First-principles data

Compound & System & Functional & Remark & Quadrupole coupling C_Q of ¹⁷O [MHz] & Field-gradient asymmetry η \\
\hline
InGaZnO4 quenched into the amorphous state at 3 K ps⁻¹ & O atom (bonded to 3 Ga; 3.84 Å from the defect) at interstitial H (charge -1; as H on metal; nearest metals In at 1.7 Å, Zn at 2.5 Å, Ga at 2.7 Å, Ga at 2.7 Å and Ga at 3.6 Å) & r2SCAN & such values missed their lab check; a learned potential made the glass; usually not the lowest form at this charge; includes a lasting rearrangement of the glass & 3.46 & 0.60 \\